First-principles data

Task: estimate the SevenNet-0 (machine-learned potential) result for TiZrCN (space group P4/mmm) (+3% uniaxial strain along [100]).
Answer: lowest q = 0 optical phonon frequency ν<sub>opt</sub> (minus sign if imaginary) 147.6 1/cm